{"formula": "Mg4STe3", "sg": "Pmm2", "xc": "SevenNet-0 (machine-learned potential)", "mean atomic volume [A^3/atom]": 31.1}
{"formula": "Hg4STeSe2", "sg": "Cm", "xc": "DFT-PBEsol", "mean atomic volume [A^3/atom]": 29.3}